First-principles data

HSE06 run on Si(001) covered by nitrided SiO2, Si dangling bond (backed by three Si, a model of the Pb1 centre) with added F near the interface, at a depth of 0.6 Å in the Si from interface 2 (remark: one site in one model; shallow levels aren't counted; a lower structure may be missing) finished: charge state stable for all Fermi levels in the Si band gap = 0.00 e